Simulation summary

rocksalt barium monosulfide in Fm-3m, at 300 K by r²SCAN+rVV10 => median free path of the heat carriers 120 nm, median group velocity vg of the heat carriers 2.1 km/s, median heat-carrier lifetime 47 ps
AgBaGeLiS4 in I-4, at 300 K by r²SCAN => median free path of the heat carriers 23 nm, median group velocity vg of the heat carriers 2.1 km/s, median heat-carrier lifetime 11 ps
Li3Ni2SbO6 in C2/m, at 300 K by r²SCAN+U => median free path of the heat carriers 26 nm, median group velocity vg of the heat carriers 4.0 km/s, median heat-carrier lifetime 5.1 ps
Pb8Zn(BO3)6 in R-3, at 300 K by r²SCAN => median free path of the heat carriers 5.6 nm, median group velocity vg of the heat carriers 1.3 km/s, median heat-carrier lifetime 4.5 ps
CoO6TeY in P-31c, at 600 K by r²SCAN+U => median free path of the heat carriers 22 nm, median group velocity vg of the heat carriers 3.4 km/s, median heat-carrier lifetime 6.0 ps
IKO6Pt in P312, at 300 K by r²SCAN => median free path of the heat carriers 31 nm, median group velocity vg of the heat carriers 2.8 km/s, median heat-carrier lifetime 14 ps
GaIn7O12 in C2/c, at 300 K by r²SCAN => median free path of the heat carriers 95 nm, median group velocity vg of the heat carriers 3.0 km/s, median heat-carrier lifetime 25 ps
lead(II) zirconate in R-3, at 600 K by r²SCAN+rVV10 => median free path of the heat carriers 18 nm, median group velocity vg of the heat carriers 2.1 km/s, median heat-carrier lifetime 7.5 ps